Task: estimate the OFR2 result for SrLa2Se2F4 in #139.
Answer: m_h* (harmonic average over directions) 0.570 m0

In experiments on unstrained SiC (6H, P63mc), the hole mass is 1 m_e.
Task: estimate the DFT (PBEsol) result for 6H-SiC in P63mc (+2.25% shear strain between [1-100] and [11-20]).
Answer: m_h* (harmonic average over directions) 0.681 m0, median photon energy of the optical transitions 7.180 eV, strain energy 3.096 meV atom⁻¹ and shear stress 4.231 GPa

Task: estimate the GLLB-SC result for SrMoS4 in I41/amd (+3% biaxial strain in the (001) plane).
Answer: m_h* (harmonic average over directions) 2.309 m0

Task: estimate the PBEsol+U+SOC result for KLaSSe in #160.
Answer: m_h* (harmonic average over directions) 0.713 m0

Task: estimate the DFT (PBEsol) result for Ba2GaNbO6 in P4/mmm (remark: doubtful).
Answer: m_h* (harmonic average over directions) 1.444 m0

Q: What does mBJ give for hexagonal Y2O3 in #164 (-3.6% uniaxial strain along [1-100], other dimensions held)?
A: The m_h* (harmonic average over directions) is 1.134 m0.

Task: estimate the r2SCAN-L result for CdI2-type SiS2 (remark: doubtful).
Answer: m_h* (harmonic average over directions) 0.517 m0

Task: estimate the DFT (LDA) result for HfCl4 in #13 (+1% biaxial strain in the (001) plane) (remark: doubtful).
Answer: m_h* (harmonic average over directions) 1.705 m0

Task: estimate the MGGAC result for CdPb4Te2Se3 in #8 (remark: doubtful).
Answer: m_h* (harmonic average over directions) 0.396 m0

Task: estimate the HSE06+D3 result for C14H8Fe2N6O4S4 in #2 (at 8 GPa) (remark: doubtful).
Answer: m_h* (harmonic average over directions) 1.468 m0

As measured, C (diamond, Fd-3m) has a hole mass of 1.1 m_e (single crystal, 1e+16 carriers per cm³, 300 K, type IIb, p-type, optical).
Task: estimate the DFT (r2SCAN) result for C in #12 (-1% uniaxial strain along [100]).
Answer: m_h* (harmonic average over directions) 0.489 m0, strain energy 2.336 meV atom⁻¹ and axial stress under uniaxial loading (tensile positive) -11.90 GPa

Task: estimate the DFT (r2SCAN) result for K2MnCl4Br2 in #139 (+2.4% uniaxial strain along [001]) (remark: doubtful).
Answer: m_h* (harmonic average over directions) 1.238 m0

Task: estimate the DFT (PBEsol) result for La2TaNbO8 in P-1.
Answer: m_h* (harmonic average over directions) 1.875 m0

Q: What does r2SCAN+D3(BJ) give for LaHBrI in P3m1?
A: The m_h* (harmonic average over directions) is 1.977 m0.

Task: estimate the TASK result for C14H14Cl2HgN2O in #2 (at 3 GPa).
Answer: m_h* (harmonic average over directions) 3.671 m0

Task: estimate the DFT (r2SCAN) result for Lu2Se3 in #148 (on the lattice of Sc2Se3).
Answer: m_h* (harmonic average over directions) 0.339 m0